Simulation summary

Task: estimate the B2GP-PLYP-D3(BJ)//ωB97X-D3(BJ) result for gaseous MoF2(OH) (name: difluoro(hydroxo)molybdenum) (remark: not checked against measurements; spin-contaminated).
Answer: EA_v 0.81 eV

Q: What does B2GP-PLYP-D3(BJ)//ωB97X-D3(BJ) give for gaseous Ta(NEt2) (name: (diethylamido)tantalum) (remark: not checked against measurements; spin-contaminated)?
A: The EA_v is 0.02 eV, the EA_adiab is 0.10 eV and the vertical photodetachment energy of the anion is 0.18 eV.

Task: estimate the ωB97M-V//ωB97X-D3(BJ) result for gaseous VS2 (name: vanadium disulfide) (remark: not checked against measurements).
Answer: EA_v 2.44 eV and EA_adiab 2.77 eV

Task: estimate the ωB97M-V//ωB97X-D3(BJ) result for gaseous Ni(MeCp) (name: (methylcyclopentadienyl)nickel) (remark: not checked against measurements).
Answer: EA_v 0.51 eV

Task: estimate the r2SCAN-D4//ωB97X-D3(BJ) result for gaseous Ir(CNMe) (name: (methyl isocyanide)iridium) (remark: not checked against measurements; includes a large, rough spin-orbit shift).
Answer: EA_v 0.36 eV, EA_adiab 0.97 eV and vertical photodetachment energy of the anion 1.13 eV

Q: What does CCSD(T)//ωB97X-D3(BJ) give for gaseous MoF5(OH) (name: pentafluoro(hydroxo)molybdenum) (remark: not checked against measurements; a large triples correction)?
A: The EA_v is 3.11 eV and the vertical photodetachment energy of the anion is 4.28 eV.

Q: What does B2GP-PLYP-D3(BJ)//ωB97X-D3(BJ) give for gaseous MoCpF (name: (cyclopentadienyl)fluoromolybdenum) (remark: not checked against measurements; spin-contaminated; an electronic state is unsure)?
A: The EA_v is 0.22 eV.

Q: What does B2GP-PLYP-D3(BJ)//ωB97X-D3(BJ) give for gaseous AsOI2 (name: diiodooxoarsenic) (remark: not checked against measurements; probably a little low, as the bonds to iodine come out too short)?
A: The EA_v is 3.56 eV and the vertical photodetachment energy of the anion is 4.41 eV.

Q: What does CCSD(T)//ωB97X-D3(BJ) give for gaseous TiClBr3 (name: tribromochlorotitanium) (remark: not checked against measurements; a large triples correction)?
A: The EA_v is 2.30 eV, the EA_adiab is 2.79 eV and the vertical photodetachment energy of the anion is 3.11 eV.

Q: What does CCSD(T)//ωB97X-D3(BJ) give for gaseous RuH(CO)2 (name: dicarbonylhydridoruthenium) (remark: not checked against measurements; spin-contaminated)?
A: The EA_v is 1.23 eV.

Task: estimate the PBE0-D3(BJ)//ωB97X-D3(BJ) result for gaseous YI2(OH) (name: hydroxodiiodoyttrium) (remark: not checked against measurements; probably a little low, as the bonds to iodine come out too short).
Answer: EA_v 1.17 eV and vertical photodetachment energy of the anion 1.42 eV

Task: estimate the ωB97M-V//ωB97X-D3(BJ) result for gaseous GeFI (name: fluoroiodogermylene) (remark: not checked against measurements; probably a little low, as the bonds to iodine come out too short).
Answer: EA_v 1.14 eV and vertical photodetachment energy of the anion 1.54 eV